compound, symmetry, case, theory, remark, enthalpy with the C2/m phase taken as zero [meV per atom]
InS (indium monosulfide), #194, at p = 1.5 GPa, LDA (VWN), doubtful: it includes the strain energy of another functional's geometry, 233.8
CrBr2 (chromium(II) bromide), #136, at p = 3 GPa, PET-OMat-S (machine-learned potential), doubtful: it includes the strain energy of another functional's geometry, 9.26